Calculated properties

According to DFT (PBEsol), a sheet of GeIBr (remark: doubtful: the cell and its end members may not have kept one structure) has a ΔE_mix vs. isostructural 2D GeI₂ and 2D GeBr₂ of 4.844 meV per atom.